At the rev-vdW-DF2 level, the elementary step NbBr$_{2}$(ads) + H(ads) → NbBr(ads) + HBr(ads) on the Si-terminated (10$\bar{1}$2) surface of NbSi$_{2}$ shows a Nb-Br distance in the transition state (breaking bond) of 3.26 Å, a Br-H distance in the transition state (forming bond) of 1.69 Å, a magnitude of the transition state's imaginary frequency (rigid slab) of 634 cm-1, a net Bader charge on the adsorbate in the transition state of 0.28 e and a zero-point correction to the forward barrier of -0.12 eV.